## the gas-phase ion-pair formation e⁻ + MoCl4(NMe2) → MoCl3(NMe2)⁺ + Cl⁻ + e⁻
ωB97M-V//ωB97X-D3(BJ) results
remark: not checked against measurements
0 K thermochemical threshold energy: 6.23 eV

## O⁻ formation from gaseous GeO(OH) by electron-induced ion-pair dissociation, leaving Ge(OH)⁺
ωB97M-V//ωB97X-D3(BJ) results
remark: not checked against measurements
0 K thermochemical threshold energy: 9.34 eV

## gas-phase dissociative ionization e⁻ + B(OMe)2 → B(OMe) + OCH3⁺ (rearranged) + 2 e⁻
B2GP-PLYP-D3(BJ)//ωB97X-D3(BJ) results
remark: not checked against measurements
0 K thermochemical threshold energy: 10.86 eV

## clean Ni(111) surface after uptake of 9.6 S atoms/nm², reaction H2S(g) → S(surface) + H2(g), 0.62 nm² supercell
RPBE//r2SCAN+rVV10 results
remark: r2SCAN+rVV10 missed its lab check; a rebuilt layer, which a real surface needn't reach; its electronic state is in doubt
avg. reaction energy, zero to current coverage: -0.87 eV

## gaseous Hf(SiMe3)(OMe)3⁻, doublet, anion of: trimethoxo(trimethylsilyl)hafnium
ωB97X-D3(BJ) results
remark: the ion is at best metastable
minimum Hirshfeld α − β electron population of a single OMe ligand: 0.03
maximum spin population on one MeO ligand (Hirshfeld): 0.07

## Ti(NH)I3* + H* -> Ti(NH)I2* + HI* on N/Ti-terminated TiN (100)
harmonic transition-state theory on rev-vdW-DF2 results
remark: this method missed its lab check on barriers; only an estimate, as no saddle converged
log10 of the forward reaction rate per site in s⁻¹ at unit coverages and 200 °C: -3.2
log10 of the forward reaction rate per site in s⁻¹ at unit coverages and 300 °C: -0.3
log10 of the forward reaction rate per site in s⁻¹ at unit coverages and 400 °C: 1.7
log₁₀(k_−1/s⁻¹), reverse step, per site with θ = 1 for each reacting adsorbate, T = 300 °C: 12.3

## monoclinic ZrO2(010) between TiN(001) electrodes with 5.5 more O per nm², mean line of the regular O atoms 3 to 5.5 Å from the metal in the monoclinic ZrO2(010) in a stack
PBEsol ΔSCF on r2SCAN geometries results
remark: one small model of the interface; the oxide's binding energies are probably too high
O 1s BE (vs. EF, calibrated to one measured line): 530.59 eV

## Si–N bond cleavage by aqueous HF2⁻ in the silicon nitride cluster model Si(NHSiH3)(NH2)2-NHSiH3, associative pathway, 3 additional explicit waters, etchant concentration 1 mol/L
LC-ωPBE-D3(BJ)/SMD//B3LYP-D4 results
remark: this method missed its lab check; probably overstates the barrier, as another protonated group would leave first; ωB97M-V's Si-N barriers are far below those from measured etch rates
Gibbs energy of activation at 25 °C taken as the largest increase from the reactants or any preceding minimum: 60.5 kJ mol⁻¹
decadic logarithm of the Eyring–Polanyi rate per bond in s⁻¹ at 25 °C with etchant at 1 mol dm⁻³: 2.2

## gas-phase reaction Cu3Cl3 → 3 CuCl
RPBE//PBE0-D3(BJ) results
remark: not checked against measurements
ΔH_298 of dissociation: 461.0 kJ mol⁻¹

## amorphous Si3N4 with areal densities of 4.3 × 10¹⁴ NH2/cm² and 4.3 × 10¹⁴ NH/cm², surface Si atom (bonded to 4 N; 3.6 Å below the adsorbate-free surface's top heavy atom) beside reacted MeSO3H (split into CH3O3S (on Si) and H (on N)), adsorption density 0.86 nm⁻²
HSE06 ΔSCF on r2SCAN+rVV10 geometries results
remark: its lab check passed, but had no case like this; one small patch, and a learned potential made the glass; the surface is metastable, as it has a lower form; other products may be lower
BE(Si 2p3/2) relative to E_vac of the surface prior to adsorption (single-line experimental calibration): 105.45 eV
Si 2p3/2 binding energy shift relative to the substrate peak: 0.19 eV

## amorphous In-Ga-Zn oxide (In:Ga:Zn = 2:1:2), O atom (bonded to 2 In and 1 Zn; to 3 In and 1 Zn without the defect; 2.40 Å from the defect) at an O vacancy holding one H (charge -1; as H on metal; the missing O was bonded to 3 In and 1 Ga; nearest metals Ga at 1.6 Å, In at 2.2 Å, In at 2.4 Å, In at 2.5 Å and Ga at 3.4 Å)
r2SCAN meta-GGA results
remark: such values missed their lab check; a learned potential made the glass; it may ionize in a larger cell; metals trap two of the electrons, and in HSE06 such forms are almost never as stable as charge +1; includes a lasting rearrangement of the glass
¹⁷O quadrupolar coupling constant C_Q: 5.05 MHz
asymmetry parameter η of the electric field gradient tensor: 0.60

## wurtzite GaN (0001) slab model (space group P63mc, 4 cation layers, no substrate), bare, faces named by its polarization as cut
r2SCAN+rVV10 results
remark: not checked against measurements; the film left that phase as it relaxed, and what it became depends on the search
cation sublattice layer spacing L1–L2 (L1 at the positive face of the polarization P): 2.445 angstrom
cation sublattice layer spacing L2–L3 (L1 at the positive face of the polarization P): 2.540 angstrom
cation sublattice layer spacing L3–L4 (L1 at the positive face of the polarization P): 2.446 angstrom

## a-SiBCN containing 8 at.% H (Si28B24N54C8H10 cell), reaction Si-N + H2 → Si-H + H-N of one molecule with one Si-N bond, at one 1.9 Å bond picked for a low product, with the attacked Si bonded to 3 N and 1 C, and the leaving N to 1 B and 2 Si at angles of 103° and 154° to the bond, with the molecule beside it, before it reacts
r2SCAN+rVV10 results
remark: the glass is a bond-switching model; other bonds change too
partial charge of the attacked silicon from Bader analysis: 2.80 e
q_Bader(leaving N): -2.25 e
QTAIM charge of the molecule's attacking H atom: -0.07 e
AIM charge on the hydrogen atom being transferred: 0.01 e

## clean Ru(0001) compared with amorphous HfO2 with an OH density of 6.7 nm⁻², initial uptake of HfI4 after the inhibitor (dimethylamino)trimethylsilane (100 Pa; a full layer wherever it stays), precursor partial pressure 10 Pa
transition-state theory on optB88-vdW//r2SCAN+rVV10 (no better than guessing on published processes) results
remark: r2SCAN+rVV10 missed its lab check on sticking probabilities; first steps on ideal surfaces, not a film's selectivity; one patch of a glass that a learned potential made; this approach missed its lab check on selectivity; uptake on HfO2 is rough; uptake on Ru(0001) is rough
log10[uptake rate on Ru(0001) / uptake rate on HfO2] at 150 °C: 4.5
log10[uptake rate on Ru(0001) / uptake rate on HfO2] at 250 °C: 4.0

## wurtzite AlN:O with 12.5% anion-site substitution and 4.17% of cation sites vacant for charge compensation, Al46N42O6 supercell, cell relaxed to zero stress, no domain walls
r2SCAN+rVV10 results
remark: not checked against measurements
C11: 369 GPa
C12: 129 GPa
C13: 102 GPa
C33: 350 GPa
C44: 113 GPa

## Mo in place of one Nb atom 4.6 Å below the Nb(110) surface
RPBE on rescaled rev-vdW-DF2 geometries results
remark: the same calculation in rev-vdW-DF2 missed its lab check on pure metals
E_sub (Mo replacing Nb, solid Mo and Nb as references): -0.25 eV

## a-SiO2 (4.1 OH/nm²), MoO2Cl2 adsorbed on a full inhibitor layer of HCOOH (bound by HCOOH + OH* → CHO2* + H2O; 4.1 per nm²), less one molecule per cell,, A = 1.45 nm², P = 10 Pa
transition-state theory on ωB97M-V//r2SCAN+rVV10 results
remark: not checked against measurements; one patch of a glass that a learned potential made; the slab has a lower form; with estimated vibrations
log10 of the equilibrium fractional coverage of the molecular (non-dissociated) precursor state at 400 °C, ignoring its reactions: -6.0

## a-InGaZnO4 (low density, 5.53 g/cc), O atom (bonded to 1 In, 1 Ga and 1 Zn; 2.51 Å from the defect) at an O vacancy holding one H (charge -1; as H on metal; the missing O was bonded to 1 Ga and 2 Zn; nearest metals Zn at 1.8 Å, Zn at 2.5 Å, Ga at 2.7 Å, Zn at 3.4 Å and Ga at 3.8 Å)
HSE06 on r2SCAN geometries results
remark: such values missed their lab check; a learned potential made the glass; metals trap two of the electrons, and in HSE06 such forms are almost never as stable as charge +1
¹⁷O quadrupolar coupling constant C_Q: 5.71 MHz

## cubic indium phosphide in F-43m, no. 216, shear plane (111), shear direction [11-2], remaining stresses zero
r2SCAN meta-GGA results
remark: not checked against measurements
engineering shear strain γ at the ideal shear strength: 38.5 %

## ferroelectric o-phase (Pca21) Hf0.5Zr0.5O2 (001) layer between two grounded Mo (110) contacts, 6 cation planes thick, ordered alloy, bcc Mo strained to fit the film, abrupt single-domain model, polarization counted from cubic fluorite, at the interface that the polarization points toward
r2SCAN+rVV10 results
remark: not checked against measurements; the film reconstructed here
surface density of contacts between the film's O and the electrode's Mo: 11.4 per nm²
shortest distance from a film oxygen atom to an electrode molybdenum atom: 2.11 angstrom
interatomic distance averaged over O(film)···Mo(electrode) contacts: 2.17 angstrom
surface density of contacts between the film's Hf and the electrode's Mo: 13.9 per nm²
shortest distance from a film hafnium atom to an electrode molybdenum atom: 2.79 angstrom
interatomic distance averaged over Hf(film)···Mo(electrode) contacts: 3.28 angstrom

## bare (110)-oriented tungsten surface, ordered monolayer of the carboxylic acid C11H5F17O2 (R-COOH → RCOO* + ½ H2, R = 1H,1H,2H,2H-perfluorodecyl), packing density 3.54 molecules/nm², 1 per supercell
r2SCAN+rVV10 on rev-vdW-DF2 geometries results
remark: not checked against measurements; a carboxylate has bent over, and binds through its carbon too
energy of reaction per attached molecule starting from the unfunctionalised substrate and the gas (negative if downhill): -3.05 eV

## single Ga atom on suspended single-layer 1T-SnS2 with one V_S in the top face
r2SCAN+rVV10 results
remark: this method missed its lab check
binding energy at the most stable site, relative to the free atom (positive = bound): 3.30 eV
energy at the penetration transition state, referenced to the free atom: -1.58 eV
relative energy of the deepest site (zero: Ga atom in its bulk): -0.27 eV
ETS for penetration vs. bulk Ga: 1.45 eV
lowest-energy-site energy with respect to an adatom on the pristine monolayer: -1.05 eV
saddle-point energy for permeation through the sheet, relative to an adatom on the pristine sheet: 0.67 eV

## Zn-doped polar orthorhombic ZrO2 (Pca2₁) with Zn on 6.25% of cation sites and charge-compensating vacancies on 3.12% of O sites, unstressed, disorder represented by a single Zr30Zn2O62 quasirandom cell
DFT-LDA results
remark: not checked against measurements
Hill-averaged bulk modulus: 206 GPa
Hill shear modulus, GH: 86 GPa

## diamond cubic silicon in Fd-3m, no. 227, substitutional Au atom, q = -1, without phonon-carrier scattering
HSE06 (partly with r2SCAN force constants) + T-matrix and Boltzmann transport results
remark: the same calculation in r2SCAN missed its lab check on dopants that give free carriers; rough, as its electronic state depends on the k-points; the force constants are rough
phonon thermal conductivity at room temperature and a defect density of 1 × 10¹⁷ cm⁻³: 170 W/(m K)
phonon thermal conductivity at room temperature and a defect density of 1 × 10¹⁸ cm⁻³: 152 W/(m K)
phonon thermal conductivity at room temperature and a defect density of 1 × 10¹⁹ cm⁻³: 107 W/(m K)
phononic thermal conductivity at room temperature with 1 × 10²⁰ defects per cubic centimeter: 44.2 W/(m K)